Calculated properties

DFT-r2SCAN gives the Ca-Mg-Al compound CaMg14Al in #38 an electrons per atom (filled shells, Al 3p) of 3.6 and a band centre from the Fermi level (filled shells, Al 3p) of -2.20 eV.
DFT-r2SCAN predicts that the Ca-La-Ag compound CaLaAg2 in #225 has an electrons per atom (filled shells, La 5d) of 2.7, a band centre from the Fermi level (filled shells, La 5d) of -1.61 eV, an electrons per atom (filled shells, La 4f) of 0.1, a band centre from the Fermi level (filled shells, La 4f) of -1.93 eV, an electrons per atom (filled shells, Ag 4d) of 9.8 and a band centre from the Fermi level (filled shells, Ag 4d) of -5.05 eV.
DFT-r2SCAN predicts that Ca6PdAg5 in Cmmm has an electrons per atom (filled shells, Pd 4d) of 9.7, a band centre from the Fermi level (filled shells, Pd 4d) of -2.76 eV, an electrons per atom (filled shells, Ag 4d) of 9.9 and a band centre from the Fermi level (filled shells, Ag 4d) of -5.12 eV.
r²SCAN+U predicts that PbCu2(SeO3)3 in P-1 has an electrons per atom (filled shells, Pb 6s) of 1.9, a band centre from the valence band top (filled shells, Pb 6s) of -5.43 eV, an electrons per atom (filled shells, Pb 6p) of 0.9, a band centre from the valence band top (filled shells, Pb 6p) of -3.10 eV, an electrons per atom (filled shells, Cu 3d) of 9.2 and a band centre from the valence band top (filled shells, Cu 3d) of -3.33 eV.
r²SCAN+rVV10 gives potassium cadmium gold sulfide (KCdAuS2) in #13 an electrons per atom (filled shells, S 3p) of 5.1 and a band centre from the valence band top (filled shells, S 3p) of -2.36 eV.
DFT-r2SCAN gives strontium lanthanum scandium oxide (SrLaScO4) in #107 an electrons per atom (filled shells, O 2p) of 5.0 and a band centre from the valence band top (filled shells, O 2p) of -1.45 eV.
DFT-r2SCAN predicts that zirconium nickel platinum arsenide (Zr3Ni2Pt2As4) in #6 has an electrons per atom (filled shells, Zr 4d) of 3.1, a band centre from the Fermi level (filled shells, Zr 4d) of -3.13 eV, an electrons per atom (filled shells, Ni 3d) of 8.9, a band centre from the Fermi level (filled shells, Ni 3d) of -2.38 eV, an electrons per atom (filled shells, Pt 5d) of 8.9 and a band centre from the Fermi level (filled shells, Pt 5d) of -3.99 eV.
r²SCAN+rVV10 gives Ba3NbP3O in #62 an electrons per atom (filled shells, Ba 5p) of 6.0, a band centre from the valence band top (filled shells, Ba 5p) of -12.68 eV, an electrons per atom (filled shells, Nb 4d) of 3.7, a band centre from the valence band top (filled shells, Nb 4d) of -2.60 eV, an electrons per atom (filled shells, P 3p) of 4.4 and a band centre from the valence band top (filled shells, P 3p) of -1.26 eV.
DFT-r2SCAN gives antiperovskite Dy3InN an electrons per atom (filled shells, N 2p) of 4.1 and a band centre from the Fermi level (filled shells, N 2p) of -3.96 eV.
DFT-r2SCAN predicts that the Sc-Rh-Ir-Sn compound ScRhIrSn in #119 has an electrons per atom (filled shells, Sn 5s) of 1.3, a band centre from the Fermi level (filled shells, Sn 5s) of -8.82 eV, an electrons per atom (filled shells, Sn 5p) of 2.8 and a band centre from the Fermi level (filled shells, Sn 5p) of -4.31 eV.
r²SCAN+U+rVV10 gives TlYVCl6 in P-31c an electrons per atom (filled shells, Cl 3p) of 5.5 and a band centre from the valence band top (filled shells, Cl 3p) of -3.49 eV.
r²SCAN+rVV10 predicts that rubidium sodium cerium selenide (Rb3NaCe3Se8) in #166 has an electrons per atom (filled shells, Rb 4p) of 6.0, a band centre from the valence band top (filled shells, Rb 4p) of -10.58 eV, an electrons per atom (filled shells, Ce 5d) of 2.1, an electrons per atom (filled shells, Ce 4f) of 1.0, a band centre from the valence band top (filled shells, Ce 4f) of -0.77 eV and an electrons per atom (filled shells, Se 4p) of 4.7.